Simulation summary

Sc3ZrSb2 (P-4m2) by r2SCAN -> formation energy -0.88 eV per atom
MgHgZnSe3 (Pmm2) by HSE06 (remark: doubtful: it includes the strain energy of another functional's geometry) -> formation energy -0.85 eV per atom
Pd2CuAl3 (P-3m1) by TM -> formation energy -0.64 eV per atom
YPt2Zn (P4/mmm) by MS2 -> formation energy -0.77 eV per atom